DFT-r2SCAN gives Ti on Ta's site in amorphous Ir45Ta55 (mean over sites) (remark: this method missed its lab check; a learned potential made the glass; only 2 sites gave a value; sites were chosen for an easy hop of the host's atom) an Ea(vacancy hop) − Ea(Ta self-hop), from barrier difference minus vacancy binding of -0.19 eV.
DFT-r2SCAN gives substitutional Bi on the Ta site in amorphous Ru50Ta50 (averaged over the different sites) (remark: this method missed its lab check; a learned potential made the glass; only 2 sites gave a value; sites were chosen for an easy hop of the host's atom) an Ea(vacancy hop) − Ea(Ta self-hop), from barrier difference minus vacancy binding of -1.05 eV.
RPBE on r²SCAN geometries gives Re on Ta's site in amorphous Ni50Ta50 (mean over sites) (remark: the same calculation in r2SCAN missed its lab check; a learned potential made the glass; only 2 sites gave a value; sites were chosen for an easy hop of the host's atom) an Ea(vacancy hop) − Ea(Ta self-hop), from barrier difference minus vacancy binding of 1.12 eV.